Calculated properties

At the r2SCAN level, an O atom (bonded to 1 In and 2 Ga; 3.10 Å from the defect) at interstitial H (charge +1; as a hydroxyl; nearest metals Ga at 2.4 Å, Ga at 2.5 Å, Ga at 2.5 Å, Ga at 2.6 Å and Zn at 2.8 Å) in amorphous InGaZnO$_{4}$ with a low mass density of 5.24 g cm⁻³ (remark: not checked against measurements; a learned potential made the glass; without the cell's charged background, about 0.2 eV higher per unit of positive charge; with the core hole its sign may differ) shows a ΔE$_{B}$(O 1s, initial state) with respect to the pristine-film O average of 0.15 eV and an initial-state O 1s core-level binding energy shift relative to the same atom in the defect-free structure of 0.18 eV.